formula	space group	case	method	remark	result
monoclinic gallium oxide	-	vacancy-hydrogen pair (V_Ga–H_i), on the Ga site with 4 O neighbours at a mean 1.84 Å, net spin 1 μB at charge +1 and 2 μB at charge 0, in a metastable form at charge +1	HISS	may be a broken-symmetry spin state; one charge is never the lowest (negative U); the spin is unsure; the carrier's state changes on the way, so the curve is extrapolated; such barriers missed their lab check, and real ones can be far lower	electron capture barrier from Marcus theory (initial charge state +1) 0.94 eV
wurtzite gallium nitride	P6_3mc, no. 186	silicon-vacancy pair (Si_Ga–V_Ga), net spin 1 μB at charge +1 and 2 μB at charge 0	DD-r2SCAN	the spin is unsure; may be a broken-symmetry spin state; the carrier's state changes on the way, so the curve is extrapolated; the carrier changes its orbital on the way; such barriers missed their lab check, and real ones can be far lower	electron capture barrier from Marcus theory (initial charge state +1) 1.39 eV
zinc-blende Si0.5Ge0.5	-	silver substituting for silicon, an ordered alloy, net spin 1 μB at charge 0 and 2 μB at charge -1	DD-r2SCAN	the spin is unsure; other motions may carry the capture; such barriers missed their lab check, and real ones can be far lower	non-radiative hole-capture barrier by Marcus theory, starting from charge state -1 0.55 eV
periclase (magnesium oxide)	-	vanadium substituting for magnesium, net spin 1 μB at charge +2 and 2 μB at charge +1	DFT-r2SCAN	the carrier changes its orbital on the way; such barriers missed their lab check, and real ones can be far lower	electron capture barrier from Marcus theory (initial charge state +2) 2.17 eV; non-radiative hole-capture barrier by Marcus theory, starting from charge state +1 0.01 eV
β-Si3N4	P63/m	vacancy of Si next to interstitial H, net spin 0 μB at charge +1 and 1 μB at charge 0, in a metastable form at charge 0	DFT-HSE06	the same atoms are lower as another defect; other motions may carry the capture; such barriers missed their lab check, and real ones can be far lower	electron capture barrier from Marcus theory (initial charge state +1) 1.39 eV
monoclinic zirconia	P2_1/c, no. 14	technetium substituting for zirconium, net spin 2 μB at charge -3 and 1 μB at charge -4, in a metastable form at charge -4	DD-r2SCAN	one charge is never the lowest (negative U); the spin is unsure; from an extrapolated curve; such barriers missed their lab check, and real ones can be far lower	electron capture barrier from Marcus theory (initial charge state -3) 0.23 eV
α-alumina	R-3c, no. 167	nitrogen-vacancy pair (N_O–V_O), net spin 0 μB at charge +1 and 1 μB at charge 0	DFT-HSE06	such barriers missed their lab check, and real ones can be far lower	electron capture barrier from Marcus theory (initial charge state +1) 1.04 eV; classical hole capture barrier at charge 0 from the configuration coordinate diagram 1.31 eV; non-radiative hole-capture barrier by Marcus theory, starting from charge state 0 1.10 eV
alpha-quartz silica	P3_221, no. 154	zirconium-vacancy pair (Zr_Si–V_O), net spin 0 μB at charge +2 and 1 μB at charge +1, in a metastable form at charge +1	DFT-HSE06	it has rearranged away from the named sites; one charge is never the lowest (negative U); an unsure charge correction; other motions may carry the capture; one vibration describes it poorly; such barriers missed their lab check, and real ones can be far lower	electron capture barrier from Marcus theory (initial charge state +2) 0.44 eV